Simulation summary

aqueous-phase Si–O bond scission by H$_{3}$PO$_{4}$ + H$_{3}$O⁺ in the SiO$_{2}$ model cluster Si(OSiH$_{3}$)(OH)F-OSiH$_{3}$, associative route in 1 M pre-associated etchant with 3 extra explicit solvent waters
functional: B3LYP-D4/C-PCM
remark: this method missed its lab check
Gibbs energy rise at 25 °C (between the two points that set ωB97M-V's barrier): 65.4 kJ/mol

HfZrO$_{4}$ (hafnium zirconate) [Cmmm, No. 65], Ce-on-Zr substitution (CeZr)
functional: DFT-r2SCAN
Bader charge of the Ce atom (defect charge 0): 2.43 e
Bader charge of the Ce atom (defect charge -1): 2.14 e

Ga-Zn-O in the amorphous phase (Ga:Zn at. ratio 5:1), O atom (bonded to 2 Ga and 1 Zn at 1.86 to 2.01 Å), defect-free, melt-quenched sample 8
functional: HSE06 on r²SCAN geometries
remark: such values missed their lab check; a learned potential made the glass; the sign means little, as η is near 1
quadrupole coupling C_Q of ¹⁷O: 4.69 MHz

dissociation of adsorbed SiH$_{2}$Cl$_{2}$ into adsorbed SiHCl$_{2}$ and adsorbed H on the Si-terminated (011) surface of PtSi (b < a < c setting) precovered with 5.1 F per nm², slab area 1.58 × 10⁻¹⁴ cm² per cell
functional: RPBE//rev-vdW-DF2
remark: any barrier to entering the layer is left out
energy of the transition state relative to the gas-phase reactant: 1.15 eV

Si(100)-p(2×2) + 10.2 I/nm², adsorbed on the bare buckled-dimer surface, removal of one surface atom as SiI3(g), periodic surface cell, 1.18 nm² in area
functional: rev-vdW-DF2//r²SCAN+rVV10
remark: not checked against measurements; a rebuilt layer, which a real surface needn't reach; an upper bound
removal energy (at the easiest site found, with any ligands taken from the surface): 1.85 eV

gaseous BCl3(NCMe), name: (acetonitrile)trichloroboron
functional: binary-encounter-Bethe (BEB) theory on G0W0 levels//ωB97X-D3(BJ)
remark: not checked against measurements
total electron-impact ionization cross section at 100 eV: 18.3 Å²
total electron-impact ionization cross section at 200 eV: 14.2 Å²
total electron-impact ionization cross section at 500 eV: 8.19 Å²
total electron-impact ionization cross section at 1000 eV: 4.92 Å²

cubic scandium(III) oxide [Ia$\bar{3}$, No. 206], Mg-on-Sc substitution adjacent to a Mg-on-Sc substitution (MgSc–MgSc), charge 0, on the Sc site with 6 O at 2.08 to 2.16 Å and the Sc site with 6 O at 2.12 Å, atom: Mg with 6 O at 2.04 to 2.10 Å, part of the defect
functional: DFT-r2SCAN
Bader charge of Mg (ground state): 1.68 e

oxygen-doped P6₃mc AlN with 1.39% substitution on the nitrogen sublattice (6.7×10²⁰ dopant atoms/cm³), neutral dopants arranged periodically, fixed undoped r2SCAN cell, without spin-orbit interaction
functional: HSE06 on r²SCAN geometries
remark: this method missed its lab check; its carriers are neither clearly free nor bound
calculated change in the band gap on doping (between the host-like band edges): -0.215 eV